Simulation summary

| crystal | symmetry | functional | bulk resistivity times mean free path along the axis where the product is largest [×10⁻¹⁶ Ω m²] |
|---|---|---|---|
| Ba₂YB₁₈ | P4/mmm | DFT (r2SCAN) | 102 |